[r2SCAN+rVV10] film of Ag(001) on Al₂O₃(0001) (corundum type) (remark: this method failed a lab check: a work of adhesion's change between two substrates): work of separation (WoS) = 0.96 J/m², work of adhesion (lesser of the work of separation and twice the metal surface energy) = 0.96 J/m², contact angle = 105 degrees; vs experiment: Ag on Al2O3 (α): work of adhesion = 0.435 J/m² (solid metal, hydrogen atmosphere, high temperature, contact angle)
[r2SCAN+rVV10] YAg(110) [Pm-3m] on top of As₂Se₃(010) [P2₁/c] (remark: this method failed a lab check: work of separation): work of interfacial separation = 3.00 J/m²
[r2SCAN+rVV10] film of Hf(0001) on rock salt-structured NaF(110) (remark: this method failed a lab check: a work of adhesion's change between two substrates): work of separation (WoS) = 0.92 J/m², work of adhesion (lesser of the work of separation and twice the metal surface energy) = 0.92 J/m², contact angle = 125 degrees
[r2SCAN+rVV10] V₃S(100) [I-42m] on top of Te(10-10) [P3₁21] (remark: this method failed a lab check: work of separation): work of interfacial separation = 2.32 J/m²
[r2SCAN+rVV10] ZrO₂(101) [P4₂/nmc] on top of Ba₂Bi₂O₅(100) [P2₁/c]: work of interfacial separation = 1.06 J/m², shortest distance across the interface = 2.00 Å, dipole-induced potential shift at the interface = 1.24 eV
[r2SCAN+rVV10] InGaAs₂(112) [P-4m2] [zincblende (110)] on top of InSb(110) [F-43m]: work of interfacial separation = 0.62 J/m², shortest distance across the interface = 2.64 Å, dipole-induced potential shift at the interface = 0.27 eV
[r2SCAN+rVV10] P21/m HfSe3(101) on F-43m AlAs(100): work of interfacial separation = 0.95 J/m², shortest distance across the interface = 2.43 Å, dipole-induced potential shift at the interface = -0.70 eV
[r2SCAN+rVV10] Fm-3m ErAs(100) on P6/mmm NbB2(10-11): work of interfacial separation = 1.53 J/m², shortest distance across the interface = 2.18 Å, contact potential Vc = -0.33 eV
[r2SCAN+rVV10] LaSb(100) [Fm-3m] on top of YPO₄(110) [I4₁/amd] (remark: this method failed a lab check: work of separation): work of interfacial separation = 0.54 J/m²
[r2SCAN+rVV10] MoGe₂(101) [Pnma] on top of Bi₄Ge₃O₁₂(100) [I-43d] (remark: this method failed a lab check: work of separation): work of interfacial separation = 1.49 J/m²
[r2SCAN+rVV10] NbB(111) [Cmcm] on top of MoN(10-11) [P6₃mc]: work of interfacial separation = 4.71 J/m², shortest distance across the interface = 1.99 Å, contact potential Vc = 0.46 eV
[r2SCAN+rVV10] film of W(110) on TaN-terminated TaN(11−21) (ε-TaN type): work of separation (WoS) = 3.61 J/m², work of adhesion (lesser of the work of separation and twice the metal surface energy) = 3.61 J/m², contact angle = 94 degrees, interfacial distance = 2.02 Å